V_O defect in amorphous InGaZnO4 generated with a cooling rate of 270 K/ps, Δμ = 0 relative to ½O2, EF = CBM, sample 1 with 168 atoms
functional: r²SCAN
remark: a learned potential made the glass; not checked against measurements
defect formation energy at the lowest-energy site, q = 0: 2.75 eV